DFT results

r2SCAN+rVV10 predicts that RhCoIr2Ba2B4 (C222) has a density of states within about 0.4 eV of the Fermi level of 0.287 states/eV per atom and an energy of mixing from BaIrRhB2 and BaIrCoB2 in the I-4m2 structure of 4.002 meV/atom.
r2SCAN+D3(BJ) gives NaBO2 (C2/c) (remark: doubtful) a hole mass (harmonic mean over directions) of 3.964 m_e.
HSE06 hybrid DFT gives Co3Si (Pm-3m) (remark: without LO-TO splitting) a highest zone-center phonon of 314 cm⁻¹.
GGA-PBEsol predicts that VTi3C3N (Amm2) has a density of states within about 0.2 eV of the Fermi level of 0.358 states/eV per atom, a shear modulus (Hill average) of 212.9 GPa, a Young's modulus (Hill average) of 512.9 GPa, a Poisson's ratio (Hill average) of 0.205, a longitudinal speed of sound in a polycrystal of 10.32 km/s and a transverse speed of sound in a polycrystal of 6.289 km/s.
PET-OMat-S+D3(BJ) (machine-learned potential) predicts that OsPSb (Pmn21) has a bulk modulus of 170 GPa.
DSH predicts that Na2Cs2SeTe (P4mm) has a calculated band gap of 3.65 eV.
GGA-PBEsol gives ZnAu2Pd (P4mm) a volume of 15.4 Å³ per atom.
HSE06 hybrid DFT predicts that BiLaO2S (P21/m) has a calculated band gap of 3.45 eV.
HSE06 hybrid DFT gives InAsO2 (R-3m) a bulk modulus of 141 GPa.
r2SCAN meta-GGA predicts that Pb2Zn3CdO8 (R-3m) (remark: without LO-TO splitting) has a highest zone-center phonon of 604 cm⁻¹.
MN15 gives InGaPAs (Pmm2) (-2.4% uniaxial strain along [001]) a calculated smallest direct gap of 2.458 eV.
M08-HX gives RbC2N2Br (C2/m) (lattice fixed to that of KC2N2Br) a calculated band gap of 8.40 eV.
HSE06 hybrid DFT predicts that InIrFeHf (F-43m) (+2.4% equibiaxial strain in (110)) (remark: doubtful) has a calculated band gap of 0.53 eV.
GGA-PBEsol predicts that Ru2MoCr3 (R-3m) has a volume of 12.7 Å³ per atom.
B3PW91 predicts that PbSi5 (C2/m) (-1.2% equibiaxial strain in (001)) has a calculated band gap of 0.90 eV.
r2SCAN meta-GGA predicts that PbAg2BeO4 (I-4) has a volume of 13.5 Å³ per atom.
AM05 gives Cu2PdCoN (P4/mmm) (remark: doubtful) a density of states within about 0.2 eV of the Fermi level of 0.701 states/eV per atom.
r2SCAN meta-GGA gives silver phosphate (P-3m1) ([11-20] axis strained uniaxially by +0.5%) (remark: without LO-TO splitting) a highest zone-center phonon of 1000 cm⁻¹.
BEEF-vdW predicts that RuNiPd8V2 (C2/m) has a density of states within about 0.4 eV of the Fermi level of 1.131 states/eV per atom.
GGA-PBEsol predicts that Nb2AsP (Cm) has a formation energy of -0.93 eV per atom.
DSH gives Zn4S2SeTe (Amm2) a calculated smallest direct gap of 2.204 eV.
GGA-PBEsol gives W (Pm-3n) (-1.5% biaxial strain in the (001) plane) a calculated band gap of 0.00 eV. When unstrained W (β, Pm-3n) is measured, the band gap is 0 eV (a metal, no gap).
MS1 predicts that chalcopyrite magnesium germanium phosphide (sheared by +0.75% between the [100] and [001] axes) has an energy relative to the unstrained cell of 0.202 meV/atom and a shear stress of 0.420 GPa.
PET-OMAD-S (machine-learned potential) predicts that tungsten triselenide (Pm-3m) has a volume of 29.1 Å³ per atom.